DFT results

| compound | space group | theory | result |
|---|---|---|---|
| PbCrTcO6 | P312 | HSE06 | calculated band gap 0.53 eV |
| monoclinic Cu<sub>2</sub>ZrTe<sub>2</sub>S | #12 | r²SCAN | elastic constant (C46) 1.4 GPa |
| Sc4PbC2Bi | P-6m2 | r²SCAN | energy of formation -0.77 eV/atom |
| tetragonal Ca<sub>2</sub>NiCoO<sub>6</sub> | #87 | r²SCAN+U | states at the Fermi level per eV per atom of its element (Ca 3d) 0.014; states at the Fermi level per eV per atom of its element (Ni 3d) 0.14; states at the Fermi level per eV per atom of its element (Co 3d) 0.11; states at the Fermi level per eV per atom of its element (O 2p) 0.23 |
| BaCaPt2 | P-6m2 | r²SCAN | mean interband ε2 from 800 to 2500 nm 22 |
| trigonal Ba<sub>3</sub>InZr<sub>2</sub>O<sub>9</sub> | #164 | HSE06 | sizes of the largest moments within atomic spheres (O) 0.13 μB |
| SrMgAg | P-62m | r²SCAN | interband ε2 (3 eV) 3.5; interband ε2 (5 eV) 1.9 |
| rhombohedral Zr<sub>2</sub>V<sub>3</sub>Ni | #166 | r²SCAN | bulk modulus 134 GPa |
| Li3SbS4 | Pmn21 | r²SCAN | calculated least direct gap with spin-orbit coupling 2.68 eV |
| rhombohedral Cs<sub>2</sub>NaRh<sub>3</sub>F<sub>12</sub> | #166 | r²SCAN | mean electron mass 4.70 m_e |
| orthorhombic La<sub>3</sub>CoO<sub>7</sub> | #63 | r²SCAN+U | magnetisation 0.16 T; spin polarisation at Fermi level 1 % |
| orthorhombic YCrS<sub>3</sub> | #62 | r²SCAN | bulk over shear modulus 1.90; longitudinal sound speed 6.13 km/s; transverse sound speed 3.41 km/s; mean sound speed 3.80 km/s; Debye temperature 423 K; minimum lattice thermal conductivity 1.0 W/(m K) |